Crystal  Space group  Method  Result
RhGaAl₂  Cmcm, #63  r2SCAN  main component Vzz of the EFG tensor at Al -1.62 ×10²¹ V/m²; η of the EFG at Al 0.99; magnitude of the Al quadrupole coupling constant 5.76 MHz; highest pure quadrupole resonance frequency of aluminum 1.52 MHz
K3Na2NpO6  C2/m  r2SCAN  main component Vzz of the EFG tensor at Na 0.97 ×10²¹ V/m²; η of the EFG at Na 0.23; magnitude of the Na quadrupole coupling constant 2.44 MHz; highest pure quadrupole resonance frequency of sodium 1.23 MHz; main component Vzz of the EFG tensor at Np 3.10 ×10²¹ V/m²; η of the EFG at Np 0.25